DFT results

Task: estimate the HSE06 on r2SCAN geometries result for a Ga atom (neighbours O at 1.84, 1.87, 1.88 and 1.94 Å; nearest metal Zn at 3.05 Å; 3.89 Å from the defect) at an O vacancy (charge +1; the missing O was bonded to 2 Ga and 1 Zn; nearest metals Ga at 1.8 Å, Ga at 1.8 Å, Zn at 2.1 Å, Zn at 2.9 Å and Zn at 3.6 Å) in reduced-density amorphous InGaZnO4 (ρ = 5.24 g cm⁻³) (remark: a learned potential made the glass; the structure isn't a minimum in HSE06; this form is never the stable one in HSE06).
Answer: site-projected s spin magnetisation (PAW sphere) 0.004 electrons, spin-up minus spin-down p occupancy of the atom's PAW sphere 0.004 electrons and d component of the site-projected spin magnetisation (PAW sphere) 0.001 electrons